According to PBE+D3, a sheet of Sn3S4Se2 (remark: doubtful) has a conduction-band effective mass of 0.34 m_e.